{"compound": "TiTaPdPt", "space_group": "P4mm", "method": "r2SCAN", "N_3d(E_F) of Ti in states/(eV·Ti atom)": 0.58, "N_5d(E_F) of Ta in states/(eV·Ta atom)": 0.58, "N_4d(E_F) of Pd in states/(eV·Pd atom)": 0.18, "N_5d(E_F) of Pt in states/(eV·Pt atom)": 0.20}
{"compound": "monoclinic Ti2V4Zn3N3", "space_group": "C2/c", "method": "r2SCAN", "nearest-neighbour bond length d(V–N) [Å]": 1.94, "nearest-neighbour bond length d(Ti–N) [Å]": 2.10, "Zn–Zn nearest-neighbor distance [Å]": 2.57}
{"compound": "orthorhombic Y2Pt2Zn", "space_group": "Immm", "method": "r2SCAN", "elastic stiffness C11 [GPa]": 186, "elastic stiffness C12 [GPa]": 95.2, "elastic stiffness C13 [GPa]": 89.5, "elastic stiffness C22 [GPa]": 208, "elastic stiffness C23 [GPa]": 65.1, "elastic stiffness C33 [GPa]": 179}
{"compound": "double perovskite La2MgTiO6", "method": "r2SCAN", "elastic stiffness C44 [GPa]": 105, "elastic stiffness C55 [GPa]": 101, "elastic stiffness C66 [GPa]": 84.5, "elastic stiffness C15 [GPa]": -2.1, "elastic stiffness C25 [GPa]": 1.4, "elastic stiffness C35 [GPa]": -2.6}
{"compound": "pure-silica chabazite (SiO2)", "space_group": "R-3m", "method": "r2SCAN", "G-modulus [GPa]": 16.1, "E-modulus [GPa]": 44.7, "Poisson's ratio σ": 0.39, "density [g/cm^3]": 1.51, "modulus of hydrostatic compression [GPa]": 64.5, "universal anisotropy index (5G_V/G_R + K_V/K_R − 6)": 1.7, "measured": "SiO2 (amorphous): Young's modulus = 70 GPa (bulk), Poisson's ratio = 0.17 (glass); SiO2 (amorphous, fused quartz fiber): density = 2.2 g/cm³; SiO2 (amorphous, fused silica): bulk modulus = 37 GPa (298 K, adiabatic); SiO2 (amorphous, glass): shear modulus = 31 GPa"}
{"compound": "orthorhombic RbMnZrF7", "space_group": "Cmcm", "method": "r²SCAN+U", "mean Bader basin volume V_Bader of Rb [Å³]": 25.8, "mean Bader basin volume V_Bader of Mn [Å³]": 9.7, "mean Bader basin volume V_Bader of Zr [Å³]": 9.5, "mean Bader basin volume V_Bader of F [Å³]": 15.0}
{"compound": "tetragonal SrGeP2", "space_group": "I-42d", "method": "r2SCAN", "energy separation between the two highest valence bands [eV]": 1.33}
{"compound": "Ba2MnZrSe5", "space_group": "Cmc21", "method": "r2SCAN", "average spin moment per Mn atom including induced moments [Bohr magnetons]": 4.93}
{"compound": "orthorhombic RbLaCuSe3", "space_group": "Cmcm", "method": "HSE06", "calculated lowest direct bandgap [eV]": 0.81}
{"compound": "rhombohedral Ti4C2ON", "space_group": "R-3m", "method": "r2SCAN", "G-modulus [GPa]": 170, "E-modulus [GPa]": 419, "Poisson's ratio σ": 0.23, "density [g/cm^3]": 5.15, "modulus of hydrostatic compression [GPa]": 257, "universal anisotropy index (5G_V/G_R + K_V/K_R − 6)": 0.02}
{"compound": "monoclinic Ca2PbHgCl8", "space_group": "P2/m", "method": "r²SCAN+rVV10", "energy above the ground-state hull [meV atom⁻¹]": 47, "cohesive energy [eV per atom]": 3.50, "density [g/cm^3]": 3.83, "formation energy with SOC [eV per atom]": -1.904}
{"compound": "rhombohedral CuAl2Cr3Se8", "space_group": "R3m", "method": "r2SCAN", "mean net atomic charge of Cu from Bader analysis [e]": 0.47, "mean net atomic charge of Al from Bader analysis [e]": 2.22, "mean net atomic charge of Cr from Bader analysis [e]": 1.27, "mean net atomic charge of Se from Bader analysis [e]": -1.09}
{"compound": "monoclinic Co7Sb2O12", "space_group": "C2", "method": "r²SCAN+U", "electron effective mass along [010] [m₀]": 0.38, "electron effective mass along an axis tilted 20 degrees from [10−1] [m₀]": 0.39, "electron effective mass along [101] [m₀]": 0.41}
{"compound": "TaIrZn2", "space_group": "Pmmn", "method": "r2SCAN", "ΔH_f [eV per atom]": -0.3}
{"compound": "hexagonal RbGaSn", "space_group": "P63/mmc", "method": "r2SCAN", "E_g (r2SCAN, no SOC) [eV]": 0.08}
{"compound": "monoclinic CrO(AsO4)", "space_group": "P21/c", "method": "r²SCAN+U+rVV10", "average electron effective mass [m₀]": 6.70}
{"compound": "tetragonal Zr2FeCu", "space_group": "P4/mmm", "method": "r2SCAN", "imaginary part of the interband dielectric function at 0.5 eV": 58, "imaginary part of the interband dielectric function at 0.75 eV": 36, "imaginary part of the interband dielectric function at 1 eV": 30, "imaginary part of the interband dielectric function at 1.25 eV": 22, "imaginary part of the interband dielectric function at 1.5 eV": 19, "imaginary part of the interband dielectric function at 2 eV": 18}
{"compound": "rhombohedral Sc4HfZr3N8", "space_group": "R-3m", "method": "r2SCAN", "L* value": 81, "CIELAB a* (+ red, − green)": 14, "CIE 1976 b* coordinate": 80, "CIELAB chroma": 81}
{"compound": "tetragonal BaSrTiO4", "space_group": "I4mm", "method": "r2SCAN", "incompressibility [GPa]": 121}
{"compound": "tetragonal RuRh4Al5", "space_group": "P4/mmm", "method": "r2SCAN", "hyperbolic spectral bandwidth Δ(ħω) [eV]": 0.00, "average interband contribution to Im(ε) in the 800–2500 nm range": 24}
{"compound": "orthorhombic LaTiSbO6", "space_group": "Pna21", "method": "r2SCAN", "antimony 5s occupation number per atom": 0.7, "mean energy of the filled antimony 5s states measured from the valence band edge [eV]": -7.55, "antimony 5p occupation number per atom": 1.0, "mean energy of the filled antimony 5p states measured from the valence band edge [eV]": -4.44, "oxygen 2p occupation number per atom": 4.9, "mean energy of the filled oxygen 2p states measured from the valence band edge [eV]": -1.99}
{"compound": "KRhPbH6", "space_group": "F-43m", "method": "r2SCAN", "volume [Å^3/atom]": 13}
{"compound": "monoclinic Sc2Pd5Au5", "space_group": "C2/m", "method": "r2SCAN", "real part of the dielectric function at 633 nm": 2.1, "imaginary dielectric function ε_2(633 nm)": 23}
{"compound": "tetragonal Hf2TaNi9", "space_group": "P4/mmm", "method": "r2SCAN", "real part of the dielectric function at 633 nm": 23, "imaginary dielectric function ε_2(633 nm)": 40}